{"formula": "AlH(CH₂CHCH₂) adsorbate on Ni₂Al₃(101̄1), Al-terminated", "xc": "rev-vdW-DF2", "minimum Al(ads)-Al(surf) bond distance [angstrom]": 2.65, "shortest adsorbate-to-substrate C–Al bond distance [angstrom]": 2.04, "shortest adsorbate-to-substrate H–Al bond distance [angstrom]": 1.74, "Al–C bond distance in the adsorbate [angstrom]": 1.97, "longest intra-adsorbate C-C bond length [angstrom]": 1.55, "Al–H bond distance in the adsorbate [angstrom]": 1.84}
{"formula": "adsorbed AlI₃ on RhAl(110) (mixed Al/Rh termination, Al precoverage 15.8 nm⁻²)", "case": "1.01 nm² cell", "xc": "rev-vdW-DF2", "remark": "the surface itself rearranges", "minimum Al(ads)-Al(surf) bond distance [angstrom]": 2.62, "shortest adsorbate-to-substrate I–Al bond distance [angstrom]": 2.75, "longest aluminum-iodine bond length in the adsorbate [angstrom]": 2.85}